Computed values

When a neutral thallium interstitial in YTlGeBr6 [P312, no. 149] (supercell of 27 atoms) is calculated with DFT-HSE06, the calculated widest band gap in the vicinity of the Fermi level is 3.131 eV, the cell spin magnetic moment is 1 μB and the largest on-site spin moment is 0.259 μB. We ran DFT-PBEsol on Al substituting for Sn (site 2 of 2) in SnTaO3 [C2] (1 in 6) (remark: doubtful: the moment doesn't fit the electron count, so bands are partly filled on this k-mesh) and found that its cell spin magnetic moment is 0.552 μB and its largest on-site spin moment is 0.024 μB. When Y2HfZrZn12 [P-6m2, no. 187] is calculated with DFT (LDA), the density of electronic states g(E) within roughly 0.4 eV on either side of the Fermi level is 0.439 states/eV per atom. When gallium replacing zinc in Nb6WZn [I4/mmm, no. 139] (1 out of 4) is calculated with DFT-HSE06, the density of electronic states g(E) within roughly 0.4 eV on either side of the Fermi level is 0.828 states/eV per atom. We ran r2SCAN+rVV10 on a neutral Sc vacancy in SrScAs [P4/nmm] (48-atom cell) and found that its density of electronic states g(E) within roughly 0.4 eV on either side of the Fermi level is 0.779 states/eV per atom. When Ba2CaBiO6 [R-3, no. 148] is calculated with DFT-r2SCAN, the density of electronic states g(E) within roughly 0.2 eV on either side of the Fermi level is 0.915 states/eV per atom. When Cs substituting for K (8-fold site) in K3ZnF6 [I4/m] (1 in 9) is calculated with HSEsol, the density of electronic states g(E) within roughly 0.4 eV on either side of the Fermi level is 0.424 states/eV per atom. We ran DFT-HSE06 on YAgSi [Pnma, no. 62] and found that its calculated electronic band gap is 0.00 eV. We ran MACE-MPA-0 (machine-learned potential) on Sn5As4P(100) surface [I4/mmm, no. 139] (thickness t = 4.0 Å) and found that its specific surface energy is 0.26 J/m^2. When an isolated sheet of BiSb3S2Te4 [Pm, no. 6] (number of layers: 2) is calculated with HSE06+D3 (remark: doubtful), the VBM depth below vacuum is 4.98 eV. We ran DFT-HSE06 on HfNbAg2Ge4 [Imma, no. 74] (remark: doubtful: it includes the strain energy of another functional's geometry) and found that its HfAgGe2–NbAgGe2 mixing energy (P4/nmm endmembers as reference) is -4.911 meV atom⁻¹. When the (100) surface of CaMnFeGe2 [I-4m2] (5.8 Å film) is calculated with PBEsol+DMFT, the largest persistent d-electron local moment in the paramagnet is 3.171 μB and the maximum short-time (τ = 0) d-shell moment is 3.380 μB. When chlorine replacing selenium (site 1 of 4) in YPSe4 [P-1, no. 2] (1 out of 16) is calculated with DFT (LDA), the cell spin magnetic moment is 1 μB and the largest on-site spin moment is 0.333 μB. We ran HISS on the (11-20) surface of InGa4P5 [R3m] (7.8 Å film) and found that its electron affinity (EA) is 3.86 eV. We ran DFT-PBEsol on a neutral In vacancy (6-fold site) in CdZnIn4O8 [R3m] (28-atom cell, from the pure elements) and found that its formation energy E_f is 8.37 eV. When a (001)-cut slab of MoCo2 (approximately 8 Å in thickness, {0001}-oriented with respect to the parent hexagonal axes) is calculated with DFT-PBEsol, the calculated electronic band gap is 0.00 eV. When an isolated sheet of TaSnSe4 [C2/m, no. 12] (number of layers: 1) is calculated with HSE06+D3(BJ) (remark: doubtful), the WF is 5.27 eV. When B3N2P [I-4m2, no. 119] is calculated with DFT-PBEsol, the electron effective mass is 0.41 m0. When a neutral scandium-on-molybdenum antisite defect in CaSc2MoO6 [R3, no. 146] (supercell of 40 atoms) is calculated with DFT-r2SCAN, the cell spin magnetic moment is 5 μB and the largest on-site spin moment is 1.006 μB. We ran HSEsol on the (100) surface of LaPd5Al2 [I4/mmm] (10.4 Å film) (remark: doubtful: it includes the strain energy of another functional's geometry) and found that its specific surface energy is 1.58 J/m^2. We ran DFT-PBEsol on a neutral tin vacancy in InGa2Sn [P4/nmm, no. 129] (supercell of 32 atoms) and found that its mean outward relaxation of the nearest neighbours around the defect is -0.173 Å and its maximum host-atom displacement Δr_max is 0.669 Å. We ran DFT-HSE06 on RuCoNiCu2Al5 [Amm2, no. 38] and found that its calculated electronic band gap is 0.00 eV. We ran BLYP on a neutral nitrogen interstitial defect in Pt4Cu3Sn [I4/mmm, no. 139] (32-atom supercell, referenced to the pure elements) (remark: doubtful: it includes the strain energy of another functional's geometry) and found that its formation energy E_f is 4.30 eV. We ran DFT (LDA) on Bi4Sb2S2Te7 [P1, no. 1] (remark: doubtful: the gap is so narrow that the bands may be inverted) and found that its harmonic average of the effective mass of holes over crystal directions is 0.174 m0. When MoW3Pt4 [Fmm2, no. 42] is calculated with vdW-DF2, the enthalpy of formation is -0.19 eV per atom. We ran DFT-r2SCAN on niobium replacing titanium (next to 8 Rh and 4 Ti) in Ti3Rh2Au [P4/mmm, no. 123] (1 out of 12) and found that its lattice parameter a is 2.925 Å, its lattice constant c is 10.93 Å, its ⟨d_NN⟩ (dopant site, 12-fold coordination) is 2.774 Å and its volume change per atom is 0.422 %. When IrCuAl2(110) surface [Cmme, no. 67] (thickness t = 4.3 Å) is calculated with DFT-r2SCAN, the mean nearest-neighbour distance is 2.490 Å, the extent of the slab's atomic coordinates along the surface normal is 2.338 Å and the minimum nearest-neighbour distance is 2.466 Å. When Hg3Zn2Te5 [R3m] is calculated with DFT (LDA), the calculated electronic band gap is 0.00 eV. We ran DFT-r2SCAN on Zr5NiPt2 [P-4m2, no. 115] (remark: doubtful: the cell and its end members may not have kept one structure) and found that its Zr5Pt3–Zr5Ni3 mixing energy (P-4m2 endmembers as reference) is -16.32 meV atom⁻¹. When the (10-10) surface of VIr3 [P63/mmc] (9.4 Å film) is calculated with DFT-HSE06, the calculated electronic band gap is 0.00 eV. We ran sX-LDA on ScIn2AlN4 [R3m] and found that its calculated E_g (direct) is 2.424 eV. We ran OFR2 on the (110) surface of ZrTaRu [I4mm] (11.3 Å film) and found that its WF is 4.00 eV.